Computed values

As_2O≡Ga• centre near the interface of Al2O3 on Ga-terminated GaAs(001), 0.8 Å into the GaAs from interface 1, the upper cation-terminated (001) face of GaAs against Al2O3, total charge 0, reaction: among the atoms of Ga-H + HF, a step that breaks Ga-H, Al-O, Al-O, O-Al and F-H and forms Ga-O, O-Al, O-Al, Al-F, Al-F, Al-O, Al-O and H-H
functional: r2SCAN
remark: one path at one site in one model; the start is hardly a minimum; the products have a lower arrangement; not checked against measurements
reaction energy ΔE_r (E_FS − E_IS): -1.37 eV

threefold-coordinated C atom (Si_3≡C•) near the interface of SiO2 on polar 4H-SiC faces, 0.8 Å into the 4H-SiC from interface 2, the C face, (000-1), of 4H-SiC against SiO2, total charge 0, reaction: C-H + HCl → C-Cl + H2
functional: HISS
remark: one path at one site in one model; the reactants have a lower arrangement; the products have a lower arrangement; not checked against measurements
reaction energy ΔE_r (E_FS − E_IS): 4.62 eV

a Si dangling bond (backed by two N and one O) near the interface of Si2N2O on Si(001), 3.4 Å into the amorphous Si2N2O from interface 2, total charge 0, reaction: Si• + HF → Si-F + H
functional: HISS
remark: one path at one site in one model; the released atom ends up bonded, not free; an end point may not be fully relaxed; the path dips below its start; the reactants have a lower arrangement; not checked against measurements
reaction energy ΔE_r (E_FS − E_IS): -1.22 eV

SiO2/Si0.5Ge0.5(001) strained to Si, Si dangling bond (backed by two Si and one Ge, a centre of the Pb family) near the interface, 0.9 Å into the Si0.5Ge0.5 from interface 1, total charge 0, reaction: Si• + HCl → Si-Cl + H
functional: RPBE
remark: one path at one site in one model; the released atom ends up bonded, not free; the products have a lower arrangement; not checked against measurements
reaction energy ΔE_r (E_FS − E_IS): -0.30 eV

O-vacancy defect near the interface of an amorphous La2O3 film on amorphous SiO2, 2.4 Å into the amorphous La2O3 from interface 1, total charge 0, reaction: the O vacancy + H2 → 2 H on its cations
functional: r2SCAN+rVV10
remark: one path at one site in one model; the start was held apart, and is no minimum; a lower spin state wasn't relaxed; not checked against measurements
reaction energy ΔE_r (E_FS − E_IS): -1.59 eV

silicon dangling bond with three oxygen back bonds near the interface between SiO2 and Si(001) (model 2), 2.6 Å into the amorphous SiO2 from interface 1, total charge 0, reaction: Si-H + H2S → Si-SH + H2
functional: HISS
remark: one path at one site in one model; not checked against measurements
reaction energy ΔE_r (E_FS − E_IS): 0.19 eV

unbroken Si-O bond near the Si4O5N2-on-Si(001) interface, 1.4 Å into the amorphous Si4O5N2 from interface 1, total charge 0, reaction: among the atoms of Si-O + HF, a step that breaks F-H and forms Si-F and O-H
functional: HISS
remark: one path at one site in one model; not checked against measurements
reaction energy ΔE_r (E_FS − E_IS): 0.49 eV

normal Hf-O bond in the near-interface region of HfO2 on Ge(001), 1.8 Å into the amorphous HfO2 from interface 1, the upper (001) face of Ge against HfO2, total charge 0, reaction: among the atoms of Hf-O + HF, a step that breaks O-Hf, O-Hf, O-Hf, O-Hf, Hf-O and O-H and forms O-Hf and O-H
functional: r2SCAN
remark: one path at one site in one model; not checked against measurements
reaction energy ΔE_r (E_FS − E_IS): -0.56 eV